Calculated properties

With PBEsol, we obtain for the (11-20) facet of NaPrS2 [R-3m] (8.1 Å slab) a surface energy per unit area of 0.79 J/m2. With vdW-DF, we obtain for a neutral Ca vacancy in NaCaCrH6 [F-43m] (36-atom supercell) a total spin moment ms of the cell of 10 Bohr magnetons and a largest single-site spin moment (m_max) of 2.388 Bohr magnetons. Calculations on TaNb10 [C2/m] with HSE12s yield a calculated energy band gap of 0.00 eV. With MACE-MPA-0 (machine-learned potential), we obtain for AlBN2 [P3m1] an average volume per atom of 8.3 Å^3/atom.